Simulation summary

polar orthorhombic zirconium(IV) oxide was studied in r2SCAN+rVV10, where its E_form equals -3.8 eV per atom. Experimentally, ZrO2 (baddeleyite, P21/c) has a formation enthalpy of -1100.6 kJ/mol (298 K). Within r²SCAN, Bi₂Zr₄O₁₁ [C2/c, no. 15] is found to have an E_form of -3.0 eV per atom. Within r²SCAN, Sc8Sb4Se3 [C2/m] is found to have an E_form of -1.2 eV per atom. Within r²SCAN, TbRh₃B₂ [P6/mmm, no. 191] is found to have an E_form of -0.8 eV per atom. SrSiO3 [P-1] was studied in r²SCAN, where its E_form equals -3.3 eV per atom. In the lab, SrSiO3 (C2/c) shows a formation enthalpy of -1633.9 kJ/mol (298 K). Within r²SCAN, Ba₂VN₃ [Cmce, no. 64] is found to have an E_form of -1.3 eV per atom. Within r2SCAN+rVV10, TiTa₆Re₅ [Cmmm, no. 65] is found to have an E_form of -0.4 eV per atom. Within r²SCAN, MnAl31O48 [P1] is found to have an E_form of -3.3 eV per atom. Within r²SCAN, Fe₃Zn₂ [I4/mmm, no. 139] is found to have an E_form of 0.0 eV per atom. Within r2SCAN+U, CaCrP2O7 [P-1] is found to have an E_form of -2.7 eV per atom. Mg3Ta2O8 [I41/a] was studied in HSE, where its E_form equals -2.9 eV per atom. Within r²SCAN, Mg₃ZnSe₄ [P4̄3m, no. 215] is found to have an E_form of -1.3 eV per atom. Sr₅V₃O₁₃ [P6₃/m, no. 176] was studied in r2SCAN+rVV10, where its E_form equals -3.1 eV per atom. Within HSE, AgMnF₄ [P2₁/c, no. 14] is found to have an E_form of -2.2 eV per atom. Cu₂InAlSe₂S₂ [C2, no. 5] was studied in r²SCAN, where its E_form equals -0.7 eV per atom. Within r²SCAN, Sr₈PbY₃Cu₈Nb₄O₃₂ [Immm, no. 71] is found to have an E_form of -2.5 eV per atom. Within r²SCAN, AlGeO3 [P-31m] is found to have an E_form of -2.5 eV per atom. Sc₃Tl [Pm3̄m, no. 221] was studied in r²SCAN, where its E_form equals -0.3 eV per atom. Within r2SCAN+U, Mn₅Si₄O₁₄ [P1̄, no. 2] is found to have an E_form of -2.6 eV per atom. RbAuSnSe₃ [P4cc, no. 103] was studied in r2SCAN+rVV10, where its E_form equals -0.7 eV per atom. Within GGA-PBEsol, Zn₈Ti₇SiN₁₆ [P1, no. 1] is found to have an E_form of -0.9 eV per atom. SnGeTe2 [Pm] was studied in r2SCAN+rVV10, where its E_form equals -0.1 eV per atom. CaSn₂O₅ [Cmcm, no. 63] was studied in r²SCAN, where its E_form equals -2.2 eV per atom. Within HSE, MgGaO(BO3) [Pnma] is found to have an E_form of -2.5 eV per atom. Ag16CuCd8Si7O32 [P1] was studied in r²SCAN, where its E_form equals -1.3 eV per atom. Within r2SCAN+rVV10, MgRhSi [Pnma, no. 62] is found to have an E_form of -0.7 eV per atom. NaNbO₂ [P6₃/mmc, no. 194] was studied in r²SCAN, where its E_form equals -2.5 eV per atom. Mg₃ZnTe₄ [P4̄3m, no. 215] was studied in r²SCAN, where its E_form equals -0.9 eV per atom. SnAs₃ [R3̄m, no. 166] was studied in r2SCAN+rVV10, where its E_form equals -0.1 eV per atom. AuPb₄ [Ccce, no. 68] was studied in r²SCAN, where its E_form equals 0.0 eV per atom. Within r2SCAN+rVV10, PbGe₃Se₄ [Pmc2₁, no. 26] is found to have an E_form of -0.3 eV per atom. Within r2SCAN+rVV10, Cu₂HgSnTe₂S₂ [Fmm2, no. 42] is found to have an E_form of -0.2 eV per atom.